compound	system	method	remark	result
bare θ-TaN(0001), ending in Ta	surface Ta atom (bonded to 3 N, and to O of the adsorbate; level with the adsorbate-free surface's top heavy atom) beside reacted MeOH (split into CH3O (on Ta) and H (on Ta)), areal coverage of 1.12 per square nanometer	r²SCAN+rVV10	the surface is metastable, as it has a lower form; other products may be lower	minimum Ta–N bond length 2.22 Å; max. Ta-N bond distance 2.26 Å; substrate–adsorbate bond distance d(Ta–O) 2.07 Å
hydroxylated m-HfO<sub>2</sub>(-111) surface with terminal OH, bridging OH and H<sub>2</sub>O coverages of 2.3, 2.3 and 2.3 nm⁻²	Ta atom (in C8H24N4Ta; bonded to 4 N, and to 2 O of the surface) of the adsorbed product of the step O-H* + Ta(NMe2)5 → O-Ta(NMe2)4* + HNMe2, areal coverage of 0.76 per square nanometer	r²SCAN+rVV10	the product may have lower forms	minimum Ta–N bond length 2.02 Å; max. Ta-N bond distance 2.30 Å; d<sub>min</sub>(Ta_ads–O_surf) 1.90 Å; max. Ta-O bond length (adsorbate-substrate) 2.17 Å; height along the surface normal, measured from the adsorbate-free slab's topmost heavy atom 0.8 Å
amorphous Ta<sub>2</sub>O<sub>5</sub> with 4.7 OH groups/nm²	Ta atom (in C8H19N2Ta; bonded to 2 N, and to 2 O of the surface) of the adsorbed product of the step O-H* + O-Ta(NtBu)(NEt2)2* → (O)2Ta(NtBu)(NEt2)* + HNEt2 (earlier: Ta(NtBu)(NEt2)3 binds at O-H and loses NEt2 as HNEt2), areal coverage of 0.79 per square nanometer	r²SCAN+rVV10	one small patch, and a learned potential made the glass; the surface is metastable, as it has a lower form; the product may have lower forms	minimum Ta–N bond length 1.76 Å; max. Ta-N bond distance 1.94 Å; d<sub>min</sub>(Ta_ads–O_surf) 1.93 Å; max. Ta-O bond length (adsorbate-substrate) 2.03 Å; height along the surface normal, measured from the adsorbate-free slab's topmost heavy atom -0.7 Å